Calculated properties

[r2SCAN] diffusion of the interstitial H along the Σ7 (321)[-111] symmetric tilt grain boundary in diamond-cubic Si, charge 0 (remark: not checked against measurements): segregation energy from the same defect in bulk Si (negative if bound) = -1.01 eV